Computed values

BaGa$_{4}$O$_{7}$ (space group Pmn2$_{1}$), spin-restricted / r²SCAN+U / calculated band gap: 3.49 eV
MgB$_{6}$H$_{5}$ (space group Imma) / HSE06 / calculated band gap: 3.94 eV